Computed values

| Formula | Space group | Case | Method | Remark | Result | measured |
|---|---|---|---|---|---|---|
| C6H6In2F2S4 | #2 | at 1 GPa | HSE06+D3 | - | computed band gap 4.18 eV | - |
| tetragonal Mo5Si3 | #140 | at 6 GPa | LDA | - | computed band gap 0.00 eV | Mo5Si3 (I4/mcm) at ambient pressure: band gap = 0 eV (metallic, no gap) |
| Co3LaPu4 | #140 | - | PBEsol | doubtful | density 13.91 g/cm³; mean distance to the nearest neighbour 2.623 Å; lattice constant a 10.27 Å; lattice constant c 5.847 Å; mean distance from the La site to its 6 nearest neighbours 2.868 Å | - |
| MoW2S5Te | #156 | - | HSE06+D3(BJ) | - | computed smallest direct gap 1.306 eV; hole mass (harmonic mean over directions) 0.926 m_e | - |
| Cs3MnCl5 | I4/mcm | - | PBEsol | - | shear modulus (Hill average) 7.28 GPa; Young's modulus (Hill average) 18.42 GPa; elastic constant C11 18.76 GPa; elastic constant C12 8.24 GPa; elastic constant C13 10.79 GPa; elastic constant C33 21.57 GPa | - |
| Ni4Pt4RuFe | #99 | - | r2SCAN | - | magnetic moment 0.77 μB/atom | - |
| Sn2SrTe3 | #71 | - | PET-OMat-S (machine-learned potential) | - | lowest optical phonon at the zone centre (negative if imaginary) -38.91 cm⁻¹ | - |
| BiAgPdBaSb | #28 | at 1.5 GPa | PBEsol | - | computed band gap 0.00 eV | - |
| Zr3SiP | #63 | - | HISS | - | computed band gap 0.00 eV | - |
| CrAgTeF2 | #123 | magnetic ordering: 120° spiral | HSE06 | - | largest spin moment on one atom 3.338 μB | - |
| TaMoRh8 | Cmmm | -2% biaxial strain in the (001) plane | HSE06 | - | density of states within about 0.2 eV of the Fermi level 0.682 states/eV per atom; energy relative to the unstrained cell 15.10 meV/atom; mean in-plane stress, positive in tension -8.967 GPa | - |
| WMoIn2N6 | #146 | - | PET-OMat-S (machine-learned potential) | - | elastic constant C44 38.31 GPa; Poisson's ratio (Hill average) 0.343; longitudinal speed of sound in a polycrystal 5.345 km/s; transverse speed of sound in a polycrystal 2.615 km/s; elastic Debye temperature 377.8 K | - |
| Sn5STe4 | #166 | - | MACE-MPA-0 (machine-learned potential) | - | lowest optical phonon at the zone centre (negative if imaginary) -37.22 cm⁻¹ | - |
| Sn2PtPdS6 | #8 | - | rev-vdW-DF2 | - | computed band gap 0.85 eV | - |
| Tl3RbCs2I6 | #12 | - | MS2 | - | electron effective mass 0.49 m_e | - |
| CuNiSr2As2 | #187 | - | MACE-MPA-0 (machine-learned potential) | - | formation energy -0.80 eV/atom | - |